Calculated properties

r²SCAN run on Ta3CoB5 in #190 finished: net magnetization = 0.0 μB/atom
r²SCANh run on CsRbK2Ge9 in #107 finished: net magnetization = 0.0 μB/atom
r²SCAN run on 3C-SiC finished: net magnetization = 0.0 μB/atom
PBEsol run on Ir2GaAl in P4/mmm finished: net magnetization = 0.0 μB/atom
r²SCAN run on Mg6Ir2B in #25 finished: net magnetization = 0.0 μB/atom
r²SCAN run on Hf3Nb2AlSn3 in #193 finished: net magnetization = 0.0 μB/atom
r²SCAN+rVV10 run on B2F4 in P21/c finished: net magnetization = 0.0 μB/atom
r²SCAN run on Hf7SiO16 in #216 finished: net magnetization = 0.0 μB/atom
r²SCAN run on Y2O2(O2) in #14 finished: net magnetization = 0.0 μB/atom
r²SCAN run on DyCo2SiB in #123 (remark: 4f moments left out) finished: net magnetization = 0.0 μB/atom
PBEsol run on LiTh2B3N6 in #15 finished: net magnetization = 0.0 μB/atom
r²SCAN run on DyNi2Si in #166 (remark: 4f moments left out) finished: net magnetization = 0.0 μB/atom